Simulation summary

## Cmcm CrB(111) on R-3m KPrTe2(0001)
r2SCAN+rVV10 with HSE06 band edges results
remark: this method failed a lab check: a barrier's change between two metals on one substrate; 4f levels left out
n-SBH: 1.77 eV
p-SBH: -0.168 eV

## Bi/Ge(111) interface
r2SCAN with HSE06 band edges results
n-SBH: 0.628 eV
p-SBH: 0.0250 eV

## Fe(110) coating on LaScO$_3$(010) (orthorhombic perovskite type)
r2SCAN+rVV10 with HSE06 band edges results
n-SBH: 2.61 eV

## cubic ErAs(100) on cubic BaTe(100)
r2SCAN+rVV10 with HSE06 band edges results
remark: this method failed a lab check: a barrier's change between two metals on one substrate; 4f levels left out
n-SBH: 1.03 eV
p-SBH: 1.01 eV

## Fm-3m Pt(100) on Fm-3m NaI(100)
r2SCAN+rVV10 with HSE06 band edges results
remark: this method failed a lab check: a barrier's change between two metals on one substrate
n-SBH: 1.78 eV
p-SBH: 2.69 eV

## cubic TiIr$_3$(110) on orthorhombic Ca$_2$GeO$_4$(010)
r2SCAN+rVV10 with HSE06 band edges results
remark: this method failed a lab check: a barrier's change between two metals on one substrate
n-SBH: 0.976 eV
p-SBH: 4.48 eV

## hexagonal NbAu$_2$(10$\bar{1}$0) on rhombohedral Ga$_3$PO$_7$(11$\bar{2}$0)
r2SCAN+rVV10 with HSE06 band edges results
remark: this method failed a lab check: a barrier's change between two metals on one substrate
n-SBH: 1.36 eV
p-SBH: 4.10 eV

## Tl/CdS(000$\bar{1}$) interface
r2SCAN with HSE06 band edges results
remark: this method failed a lab check: a barrier's change between two contacts on one III–V crystal; this method failed a lab check: a barrier's change between two nitrides or other such compounds on Si or Ge
n-SBH: 0.743 eV
p-SBH: 1.42 eV

## trigonal TiTe$_2$(0001) on orthorhombic Ca$_2$SiO$_4$(100)
r2SCAN+rVV10 with HSE06 band edges results
remark: this method failed a lab check: a barrier's change between two metals on one substrate
n-SBH: 4.85 eV
p-SBH: 1.08 eV

## P63/mmc Mg(0001) on R-3m NaYS2(10-14)
r2SCAN+rVV10 with HSE06 band edges results
remark: this method failed a lab check: a barrier's change between two metals on one substrate
n-SBH: 0.536 eV
p-SBH: 2.65 eV

## cubic TaC(100) on tetragonal AgAlTe$_2$(103)
r2SCAN+rVV10 with HSE06 band edges results
remark: this method failed a lab check: a barrier's change between two metals on one substrate
n-SBH: 1.32 eV
p-SBH: 0.642 eV

## P-3m1 Ta2C(0001) on R-3 MgTiO3(01-12)
r2SCAN+rVV10 with HSE06 band edges results
remark: this method failed a lab check: a barrier's change between two metals on one substrate
n-SBH: 0.910 eV
p-SBH: 4.36 eV

## TiAl(101) coating on YF$_3$(010) (β-YF3 type)
r2SCAN+rVV10 with HSE06 band edges results
n-SBH: 3.04 eV

## cubic TiN(100) on tetragonal ZrGeO$_4$(001)
r2SCAN+rVV10 with HSE06 band edges results
remark: this method failed a lab check: a barrier's change between two metals on one substrate
n-SBH: 0.838 eV
p-SBH: 4.98 eV

## 1L MoTe$_2$ on a Re(10$\bar{1}$0) electrode
r2SCAN+rVV10 with HSE06 band edges results
remark: this method failed a lab check: a barrier's change between two contacts, against spectra
n-SBH: 0.719 eV
p-SBH: 0.657 eV

## tetragonal TaNi$_2$(112) on tetragonal PbTiO$_3$(100)
r2SCAN+rVV10 with HSE06 band edges results
remark: this method failed a lab check: a barrier's change between two metals on one substrate
n-SBH: 0.450 eV
p-SBH: 2.41 eV